Crystal & Symmetry & System & Theory & Result \\
\hline
Al$_2$MoTi$_3$ & P4/mmm & on the lattice of Ti3MoGa2 & mBEEF & near-Fermi-level density of states (DOS, window half-width ≈ 0.2 eV) 0.602 states/eV per atom \\
titanium arsenide & P$\bar{6}$m2 & -2% biaxial strain in the (0001) plane & LDA+SOC & near-Fermi-level density of states (DOS, window half-width ≈ 0.2 eV) 1.271 states/eV per atom; max. atomic spin moment m$_s$ 0.340 Bohr magnetons; max. abs. orbital moment on a single atom 0.011 Bohr magnetons \\